First-principles data

At the PBE0@PBE level, MgCdTe$_{2}$ [P3m1] shows a computed E$_{gap}$ of 2.64 eV.